DFT results

ferroelectric Pca2_1 Hf0.5Zr0.5O2(001) film sandwiched between Mo(110) electrodes under short-circuit conditions, 8 cation planes thick, ordered alloy, bcc Mo strained to fit the film, abrupt single-domain model, polarization counted from cubic fluorite, with Mo in place of all the outermost cations and 1 O added for each outermost cation at its top interface, at the top electrode / PBEsol with a finer k-mesh on r2SCAN+rVV10 geometries (remark: the same calculation in r2SCAN+rVV10 missed its lab check; sensitive to spin; includes any change in the interface's bonding) / electron barrier change ΔΦn upon polarization switching (away from the electrode minus toward it): 0.33 eV
TiN/Al0.67Sc0.33N/TiN stack in short circuit ((0001)-oriented wurtzite film, Ti-terminated (111) electrodes), 8 cation planes thick, ordered alloy with zigzag chains of the rarer cation, rock-salt TiN strained to fit the film, abrupt single-domain model, with Al in place of all the outermost cations at its top interface, at the top electrode / TASK on r2SCAN+rVV10 geometries (remark: the same calculation in r2SCAN+rVV10 missed its lab check; the electrode is strained by up to 5.6%; includes any change in the interface's bonding) / electron barrier change ΔΦn upon polarization switching (away from the electrode minus toward it): -1.05 eV
short-circuited capacitor of tetragonal P4mm KNbO3(001) with Ru-terminated RuAl(001) electrodes, 16 cation planes thick, ending in NbO2 below and KO above, CsCl-type RuAl strained to fit the film, abrupt single-domain model, at the top electrode / PBEsol with a finer k-mesh on r2SCAN+rVV10 geometries (remark: the same calculation in r2SCAN+rVV10 missed its lab check; the electrode is strained by up to 5.8%; sensitive to the k-mesh; carriers spilled into the film in r2SCAN+rVV10, so barriers and fields reflect a pinned band edge, not the interface; includes any change in the interface's bonding) / electron barrier change ΔΦn upon polarization switching (away from the electrode minus toward it): 0.27 eV
ferroelectric Pca2_1 Hf0.5Zr0.5O2(001) film sandwiched between W(110) electrodes under short-circuit conditions, 8 cation planes thick, ordered alloy, bcc W strained to fit the film, abrupt single-domain model, polarization counted from cubic fluorite, with 1/2 O added for each outermost cation at its top interface, at the top electrode / LDA on r2SCAN+rVV10 geometries (remark: the same calculation in r2SCAN+rVV10 missed its lab check; includes any change in the interface's bonding) / electron barrier change ΔΦn upon polarization switching (away from the electrode minus toward it): 0.12 eV